Computed values

| crystal | symmetry | system | theory | remark | result | experimental value |
|---|---|---|---|---|---|---|
| Rb$_{2}$AuCuSe$_{2}$ | C2/m | - | LDA | - | calculated direct band gap 1.476 eV | - |
| Sc3Ru2Ga | P4/mmm | -1% biaxial strain in the (001) plane | HSE06 | - | calculated bandgap 0.00 eV | - |
| Ni$_{5}$Cu$_{2}$Sn | I4/mmm | - | PBEsol | without LO-TO splitting | highest Γ-point phonon frequency 282 cm-1 | - |
| HfZrTiN$_{3}$ | P2/m | - | PET-MAD-S 1.6 (machine-learned potential) | - | V/N 11.1 Å^3/atom | - |
| Rh2O3(II)-type Fe$_{2}$O$_{3}$ | Pbcn | - | vdW-DF2 | - | calculated bandgap 0.00 eV | Fe2O3 (hematite, R-3c): band gap = 2.1 eV (n-type) |
| C$_{6}$H$_{4}$F$_{8}$N$_{2}$O$_{6}$ | P$\bar{1}$ | at 0.5 GPa | HSE06+D3 | - | calculated direct band gap 6.372 eV | - |
| RhNi3Cu4 | I4/mmm | at 10 GPa | r2SCAN+rVV10 | - | magnetic moment per atom 0.26 Bohr magnetons per atom | - |
| Ga$_{4}$Se$_{3}$S | Cm | Cm order with 50% unlike pairs | r2SCAN+D3(BJ)-ATM | - | total energy minus that of the Cm configuration in which 39% of pairs are unlike -1.648 meV atom⁻¹ | - |